Computed values

1. AlCoIrTa (space group R3m), neutral H in an interstitial position (H(i)), 32-atom supercell: PBEsol+SOC (remark: doubtful: the moment doesn't fit the electron count, so bands are partly filled on this k-mesh) net spin moment of the cell 0.771 μB, largest spin moment on one atom 1.260 μB, largest orbital moment on one atom, in size 0.063 μB